{"compound": "InSn2Sb3", "space_group": "I4/mmm, #139", "system": "recoil-free γ-ray resonance absorption by antimony-121", "method": "r²SCAN+rVV10", "mean IS (vs. InSb) [mm/s]": -1.28}
{"compound": "Sr2Ca3Ga4", "space_group": "P21/c, #14", "method": "r²SCAN", "nearest-neighbour Ga–Ga distance [Å]": 2.45, "shortest Ca–Ga bond length [Å]": 3.13, "shortest Sr–Ga bond length [Å]": 3.33}
{"compound": "La2YInC", "space_group": "P4/mmm, #123", "method": "r²SCAN", "small-sphere absorption in water over the 400–700 nm range [μm²/μm³]": 18, "small-sphere absorption in water over the 700–1350 nm range [μm²/μm³]": 5.1}
{"compound": "Cs2TlBr5", "space_group": "Pnma", "method": "r²SCAN+rVV10 shifted to the HSE06 gap", "static refractive index n(0)": 1.93, "high-frequency dielectric constant ε_∞": 3.74, "n(589 nm)": 2.08, "optical birefringence (λ → ∞)": 0.059, "Δn(589 nm)": 0.129, "photon energy hν at the 1 per micron onset of direct absorption [eV]": 2.34}